Computed values

When tetragonal Al3HfSc4 (space group P4/mmm, No. 123) is calculated with r2SCAN, the states at the Fermi level is 0.58 per eV per atom. When orthorhombic SnIn2Sr8 (space group Immm, No. 71) is calculated with r2SCAN, the net spin moment (with spin-orbit coupling) is 1.44 μB per formula unit. When cubic Co4Ni3YO12 (space group Im-3, No. 204) is calculated with r²SCAN+U, the effective density of valence states at 300 K is 4.7e+20 per cm³, the distance to the next valence band of its spin is 0.00 eV and the distance to the valence top of the other spin is 0.01 eV. When monoclinic MoTiZrO6 (space group Pc, No. 7) is calculated with r²SCAN+U, the shear modulus is 100 GPa, the Young's modulus is 262 GPa, the Poisson ratio is 0.30, the density is 5.25 g/cm³, the hydrostatic bulk modulus is 221 GPa and the universal anisotropy index is 1.6. When tetragonal Cr2AcNaO8 (space group I-4m2, No. 119) is calculated with r²SCAN shifted to the HSE06 gap, the onset of direct absorption at 1 per μm is 3.96 eV, the calculated onset above band gap is 0.13 eV, the onset of direct absorption at 10 per μm is 4.31 eV, the direct absorption at 589 nm is 0.00 per μm and the efficiency of an ideal solar cell 0.5 μm thick by direct absorption is 0.0 %. When hexagonal Ta2BSb (space group P6_3/mmc, No. 194) is calculated with r2SCAN, the interband ε2 (0.5 eV) is 48, the interband ε2 (0.75 eV) is 38, the interband ε2 (1 eV) is 33, the interband ε2 (1.25 eV) is 33, the interband ε2 (1.5 eV) is 31 and the interband ε2 (2 eV) is 18. When CoSn-type PbRh is calculated with r2SCAN, the states at the Fermi level per eV per atom of its element (Rh 4d) is 0.30, the states at the Fermi level per eV per atom of its element (Pb 6s) is 0.031 and the states at the Fermi level per eV per atom of its element (Pb 6p) is 0.28. When monoclinic Mn2CoLi3O6 (space group C2, No. 5) is calculated with r²SCAN+U shifted to the HSE06 gap, the refractive index at 589 nm (nearly perpendicular to the ab plane) is 2.13, the refractive index at 589 nm (at 3° from a) is 2.33 and the refractive index at 589 nm (along b) is 2.36.